r²SCAN predicts that rubidium tantalum molybdenum oxide (RbTaMoO6) (Imma) has a single-crystal elastic constant C44 of 95.6 GPa, a single-crystal elastic constant C55 of 107 GPa and a single-crystal elastic constant C66 of 76.4 GPa.
r²SCAN gives Ba4Pd3Ge (Pmm2) a single-crystal elastic constant C44 of 13.2 GPa, a single-crystal elastic constant C55 of 11.0 GPa and a single-crystal elastic constant C66 of 8.1 GPa.
r²SCAN predicts that intermetallic La2Au2Al (C2/m) has a single-crystal elastic constant C11 of 92.1 GPa, a single-crystal elastic constant C12 of 64.6 GPa, a single-crystal elastic constant C13 of 54.2 GPa, a single-crystal elastic constant C22 of 115 GPa, a single-crystal elastic constant C23 of 55.0 GPa and a single-crystal elastic constant C33 of 94.6 GPa.
r²SCAN gives intermetallic Mg3Ag2Ga2 (Immm) a single-crystal elastic constant C11 of 86.5 GPa, a single-crystal elastic constant C12 of 35.9 GPa, a single-crystal elastic constant C13 of 35.6 GPa, a single-crystal elastic constant C22 of 133 GPa, a single-crystal elastic constant C23 of 59.1 GPa and a single-crystal elastic constant C33 of 130 GPa.
r²SCAN gives intermetallic ScZr5Ga3 (P63/mcm) a single-crystal elastic constant C11 of 182 GPa, a single-crystal elastic constant C12 of 94.1 GPa, a single-crystal elastic constant C13 of 51.2 GPa, a single-crystal elastic constant C33 of 200 GPa and a single-crystal elastic constant C44 of 61.1 GPa.
r²SCAN gives intermetallic CoIr3 (C2/m) a single-crystal elastic constant C44 of 228 GPa, a single-crystal elastic constant C55 of 176 GPa, a single-crystal elastic constant C66 of 171 GPa, a single-crystal elastic constant C15 of 10.2 GPa, a single-crystal elastic constant C25 of 26.1 GPa and a single-crystal elastic constant C35 of -59.9 GPa.
r²SCAN gives Fe3Pt4Cu2 (C2/m) a single-crystal elastic constant C46 of -0.8 GPa.
r²SCAN gives CaPdZn4 (F-43m) a single-crystal elastic constant C11 of 159 GPa, a single-crystal elastic constant C12 of 55.9 GPa and a single-crystal elastic constant C44 of 49.2 GPa.